Computed values

LaCuO2 (space group Pmma)
functional: DFT-r2SCAN
electron band mass: 0.64 m_0

In4Ga2AsP3Sb2 (space group P1)
functional: DFT-r2SCAN
remark: doubtful: the gap is so narrow that the bands may be inverted
electron band mass: 0.04 m_0

PbZn5S4Te2 (space group Cm)
functional: r²SCAN+rVV10
electron band mass: 0.38 m_0

Ca3Bi2Se6 (space group R-3m)
functional: r²SCAN+rVV10
electron band mass: 0.29 m_0

W2CrSe4Te2 (space group P3m1)
functional: DFT-r2SCAN
remark: not the ground state; doubtful
electron band mass: 1.68 m_0

ZnIn2SnP4 (space group I-42m)
functional: DFT-r2SCAN
electron band mass: 0.09 m_0

Mg2Hg2STe3 (space group Pmm2)
functional: r²SCAN+D4+SOC
electron band mass: 0.11 m_0

CsCaBrCl2 (space group P4/mbm)
functional: DFT-PBEsol
electron band mass: 0.53 m_0

InAl4As3Sb2 (space group Imm2)
functional: WC
electron band mass: 0.09 m_0

BeCu2BrCl3 (space group Cm)
functional: DFT-PBEsol
electron band mass: 0.33 m_0

Zn3CdGa2P2N8 (space group P1)
functional: HISS
electron band mass: 0.34 m_0

SrSnF6 (space group R-3)
functional: DFT-PBEsol
electron band mass: 0.73 m_0

Ba3PCl3 (space group Pm-3m)
functional: GLLB-SC
electron band mass: 0.49 m_0

SrBePH (space group P3m1)
functional: HLE17
electron band mass: 0.62 m_0

SrZnAsI (space group R-3m)
functional: mTASK
electron band mass: 0.16 m_0

CdSnGeZnSe4 (space group Pm)
functional: DFT-r2SCAN
electron band mass: 0.29 m_0

CaSnSeO6 (space group P312)
functional: DFT-r2SCAN
electron band mass: 0.48 m_0

LuCN2F (space group Cmcm)
functional: DFT-PBEsol
electron band mass: 0.53 m_0

GaSeI (space group P2_1/m)
functional: SCAN
electron band mass: 0.39 m_0

Pb3HgS2Se2 (space group R3m)
functional: HISS
remark: doubtful
electron band mass: 0.20 m_0

CsLi2AsBr6 (space group R-3)
functional: DFT-r2SCAN
remark: doubtful
electron band mass: 0.98 m_0

FrCs3Br4Cl4 (space group Amm2)
functional: DFT-HSE06
electron band mass: 1.24 m_0

GaAl2P2Sb (space group I-4m2)
functional: DFT-PBEsol
electron band mass: 0.35 m_0

Fr2K3I2Br3 (space group C2/m)
functional: DFT-HSE06
electron band mass: 0.36 m_0

Ca4As2HBr (space group R-3m)
functional: DFT-r2SCAN
electron band mass: 0.62 m_0

K2ZrH6 (space group P-62m)
functional: MS2
electron band mass: 1.52 m_0

HfSi3C4 (space group Amm2)
functional: MVS
electron band mass: 0.40 m_0

InAl3P2Sb2 (space group Cmm2)
functional: AM05
electron band mass: 0.17 m_0

Mg2Cd3Se2S3 (space group Cm)
functional: DFT-r2SCAN
electron band mass: 0.19 m_0

Na2HgBrCl3 (space group Amm2)
functional: DFT-r2SCAN
electron band mass: 0.47 m_0

MgCd3S2Se2 (space group Fmm2)
functional: DFT (LDA)
electron band mass: 0.11 m_0

Au2SiS3 (space group Cc)
functional: DFT-PBEsol
electron band mass: 0.39 m_0